When SrGa4O7 [C2/c] is calculated with DFT (PBEsol), the formation energy is -2.17 eV/atom. We ran r²SCAN+D3(BJ) on neutral v_{V} in K₂H₂VOF₅ [C2/c, #15] (supercell size: 44 atoms) and found that its net spin moment of the cell is 3 μB and its largest spin moment on one atom is 0.831 μB. We ran DFT (PBEsol) on Bi₂Mg₂RbCs [P4mm, #99] and found that its calculated widest gap near the Fermi level is 0.432 eV and its calculated gap between filled and empty levels is 0.432 eV. We ran DFT (PBEsol) on P_{O} in scheelite-type calcium molybdate [I4₁/a, #88] (site fraction 1/16) and found that its substitution energy is 6.38 eV. When Ca5GaGe2 [I4/mcm] is calculated with HSE06 hybrid DFT (remark: doubtful: the average over energy may be far from the value at the Fermi level itself, and can even change the other way), the density of states within about 0.4 eV of the Fermi level is 0.492 states/eV per atom. When a thin (001)-oriented layer of Sr₂SbBr (~10 Å thick ({100} of the parent cubic lattice), outermost Sb replaced by Bi) is calculated with HSE06 hybrid DFT, the electron affinity is 2.62 eV. When SRO [Imma, #74] is calculated with PBEsol+DMFT, the largest lasting moment of a d shell in the paramagnet is 1.204 μB, the largest instantaneous moment of a d shell is 1.851 μB and the mass enhancement of the quasiparticles is 2.526. We ran r2SCAN meta-GGA on neutral V_{Ti} (11-fold site) in Ti₅Ge₃ [Fmmm, #69] (supercell size: 32 atoms) and found that its density of states within about 0.4 eV of the Fermi level is 0.989 states/eV per atom. We ran r2SCAN meta-GGA on Na substituting for Sr in SrLa2Ag [P4mm] (1 in 8) and found that its density of states within about 0.4 eV of the Fermi level is 1.143 states/eV per atom. We ran HSE06 hybrid DFT on CoRuCaSi₂ [I4̄m2, #119] (remark: doubtful: it includes the strain energy of another functional's geometry) and found that its formation energy is -0.61 eV/atom. We ran r²SCAN+rVV10 on ordered Ta₀.₆Nb₀.₄N [P6̄m2, #187] and found that its formation energy is -1.41 eV/atom. We ran r2SCAN meta-GGA on neutral V_{As} (site 1 of 4) in AlGa₆P₃As₄ [Cm, #8] (supercell size: 42 atoms) and found that its mean outward shift of the defect site's first shell of neighbours is -0.245 Å and its largest shift of a host atom is 0.389 Å. When Rh₅Ti₄Sc [P4/mmm, #123] is calculated with PET-MAD-S 1.6 (machine-learned potential), the bulk modulus is 155 GPa. We ran HSE06 hybrid DFT on the (10-10) surface of Pd2NiAu [R-3m] (4.0 Å film) and found that its net magnetic moment is 0.47 μB/atom. We ran DFT (PBEsol) on a two-dimensional structure of Bi₂Sb₂Se₃Te₃ and found that its calculated widest gap near the Fermi level is 0.418 eV and its calculated gap between filled and empty levels is 0.418 eV. When Pb_{Ga} (8-fold site) in Ga₃Pt₄YLa₂ [C222, #21] (site fraction 1/9) is calculated with BEEF-vdW (remark: doubtful: it includes the strain energy of another functional's geometry), the substitution energy is 0.44 eV. When PdMoTiZr (1 1 0) [F4̄3m, #216] (4.5 Å slab) is calculated with EAM (force field), the surface energy is 1.67 J/m2. When a neutral Sn-on-S antisite (site 1 of 8) in ZrTi2SnS8 [P3m1] (36-atom cell, from the pure elements) is calculated with MACE-MPA-0 (machine-learned potential) (remark: doubtful: it includes the strain energy of another functional's geometry), the formation energy is 0.99 eV. When neutral V_{Te} (site 1 of 6) in Bi₂Sb₄Se₃Te₆ [P3m1, #156] (45 atoms per supercell, pure elements as reference) is calculated with DFT (PBEsol) (remark: doubtful: it includes the strain energy of another functional's geometry), the formation energy is 1.55 eV. When a sheet of TaSe2H [R3m] (2 layers) is calculated with HSE12s, the calculated band gap is 2.67 eV. We ran PBEsol0 on a neutral Te vacancy (next to 4 Zn) in MgZn3SeTe3 [Pmm2] (32-atom cell) and found that its calculated widest gap near the Fermi level is 2.843 eV and its calculated gap between filled and empty levels is 2.843 eV. When neutral V_{Se} (site 3 of 6) in BiSbSe₃ [Pmn2₁, #31] (40 atoms per supercell, pure elements as reference) is calculated with DFT-LDA (remark: doubtful: it includes the strain energy of another functional's geometry), the formation energy is 1.65 eV. When LaY4Al2 [R-3m] is calculated with r2SCAN meta-GGA, the volume is 28.5 Å³/atom. We ran TM on Hf_{Ta} in TaTlF₆ [Fm3̄m, #225] (site fraction 1/4) and found that its calculated widest gap near the Fermi level is 3.780 eV and its calculated gap between filled and empty levels is 0.000 eV. We ran BEEF-vdW on Ag substituting for Ru in MgLaRu2Ge2 [P4mm] (1 in 8) and found that its density of states within about 0.4 eV of the Fermi level is 0.523 states/eV per atom. We ran MACE-MPA-0 (machine-learned potential) on Mg_{In} (next to 4 Ag and 6 Au) in In₃Ag₂Au₃ [C2/m, #12] (site fraction 1/9) and found that its substitution energy is -0.75 eV. When Sr_{Nb} (6-fold site) in Nb₃Si₂ [P4/mbm, #127] (site fraction 1/18) is calculated with DFT (PBEsol), the density of states within about 0.4 eV of the Fermi level is 0.538 states/eV per atom. When Se_{In} in CuAu-ordered copper indium sulfide [P4̄m2, #115] (site fraction 1/8) is calculated with vdW-DF2, the net spin moment of the cell is 0.991 μB and the largest spin moment on one atom is 0.258 μB. When neutral V_{Ge} (site 3 of 6) in ordered Ge₀.₆Si₀.₄ [Imm2, #44] (Ge-rich case, periodic cell with 30 atoms) is calculated with rev-vdW-DF2 (remark: doubtful: it includes the strain energy of another functional's geometry), the formation energy is 2.58 eV. When Mn_{Cu} in CuAg₂Co [Pmm2, #25] (Mn doping level: 25%) is calculated with HSE06 hybrid DFT, the largest spin moment on one atom is 4.499 μB. We ran MS-PBEl on Ag₂FeLa₅ (0 1 0) [Pbam, #55] (6.1 Å slab) and found that its work function is 2.97 eV. When SnPb₂SSe₂ [Imm2, #44] is calculated with DFT (PBEsol), the bulk modulus is 57 GPa.